First-principles data

reconstructed amorphous Al₂O₃ with OH, plus 0.9 HF per nm², recoil ejection of F from the surface, 8.697 eV primary knock-on atom F, 0.72 Å deeper than the outermost atom, 1 F–Al bond to the slab, directed along the normal toward vacuum, 1.11 nm² cell, 0 K, one simulation | r2SCAN molecular dynamics (remark: a learned potential made the glass) | surface-normal KE of F (t = 5.89 fs): 7.34 eV | surface-normal KE of F (t = 12.51 fs): 5.48 eV | surface-normal KE of F (t = 18.81 fs): 4.20 eV | surface-normal KE of F (t = 27.42 fs): 3.04 eV | surface-normal KE of F (t = 37.92 fs): 2.26 eV | surface-normal KE of F (t = 48.42 fs): 1.85 eV
non-crystalline In–Ga–Zn oxide with [In]:[Ga]:[Zn] = 1:2:1, Ga atom (neighbours O at 1.83, 1.84 and 1.84 Å; H at 1.60 Å; nearest metal Zn at 2.93 Å; 1.6 Å from the defect) at an O vacancy holding two H (charge 0; as two H on metals; the missing O was bonded to 2 Ga and 1 Zn; nearest metals Zn at 1.7 Å, Ga at 1.9 Å, Ga at 2.1 Å, Ga at 3.1 Å and Zn at 3.3 Å) | LAK on r2SCAN geometries (remark: such values missed their lab check; a learned potential made the glass) | ⁷¹Ga quadrupolar coupling constant C_Q: 21.9 MHz | asymmetry parameter η of the electric field gradient tensor: 0.03
Na₂Si₂O₅ with an amorphous structure, reaction Na-O + HF → Na-F + H-O of one molecule with one Na-O bond, single 2.2 Å Na–O bond, a low-TS, low-product choice, attacked Na linked to 3 O, leaving O linked to 1 Si and 2 Na at angles of 87° and 145° to the bond | r2SCAN on r2SCAN+rVV10 geometries (remark: the same calculation in r2SCAN+rVV10 missed its lab check on reaction energies; a learned potential made the glass; other bonds change too; the search is unsure in glasses with a metal; the molecule falls apart with no barrier) | energy change on reaction, starting from the free gas and the gas-free glass (negative when favoured): -1.91 eV
individual Fe atom on the (111) surface of Pt, no chemical reaction with the support | r2SCAN+rVV10 (remark: this method missed its lab check; includes a change of the slab's own moment; the program warned about an electronic state) | single-atom adsorption strength relative to the gas-phase atom (higher = more strongly bound): 4.68 eV
amorphous indium-gallium oxide (3:1 In:Ga), In atom (bonded to 6 O; 3.90 Å from the defect) at interstitial H (charge -1; as a hydroxyl; nearest metals In at 2.6 Å, In at 2.6 Å, In at 2.9 Å, In at 3.2 Å and In at 3.5 Å) | r²SCAN (remark: such values missed their lab check, which had only other elements; a learned potential made the glass; metals trap two of the electrons, and in HSE06 such forms are almost never as stable as charge +1) | indium-115 quadrupolar coupling C_Q: 218 MHz | asymmetry parameter η of the electric field gradient tensor: 0.32
protolytic elimination of HCl from SnCl₂ + H₂O₂ to form Sn(OOH)Cl in the gas phase | CCSD(T)//ωB97X-D3(BJ) | 298 K reaction enthalpy: 41.7 kJ/mol
Cl-passivated Ge(001)-(2×1), reaction Sn (second layer) + Ge (top layer) → Sn (top layer) + Ge (second layer) (direct exchange between the top two layers; the two bonded atoms swap places directly, with no adatom or vacancy to help), 2.56 nm² simulation cell | rev-vdW-DF2//r2SCAN+rVV10 (remark: not checked against measurements) | net energy change on reaction, ΔE: -0.21 eV
Hf replacing Si near the interface of HfO₂ on Si(001), 1.3 Å into the Si from interface 2, the lower (001) face of Si against HfO2, at a site bonded to 4 Si | HISS (remark: one site in one model; a metastable level in HSE06; includes a wider rearrangement of the stack; not converged with the cell's size; its depth differs with its charge) | (+2/+1) charge transition level above the Si VBM: 1.38 eV